Calculated properties

SiGe4C3 (space group I-42m), +1.5% biaxial strain in the (100) plane by DFT-PBEsol → strain energy 5.114 meV/atom, average in-plane stress (tensile positive) 3.906 GPa
cadmium selenide (space group P4_2/mnm), +1.5% equibiaxial strain in (100) by DFT-r2SCAN → strain energy 0.606 meV/atom, average in-plane stress (tensile positive) 0.601 GPa
CaZrSeO6 (space group P312), -1.6% equibiaxial strain in (11-20) by DFT-PBEsol → strain energy 3.766 meV/atom, average in-plane stress (tensile positive) -2.682 GPa
CoPd2 (space group Immm), +2.25% equibiaxial strain in (001) by MEAM (force field) → strain energy 19.33 meV/atom, average in-plane stress (tensile positive) 9.841 GPa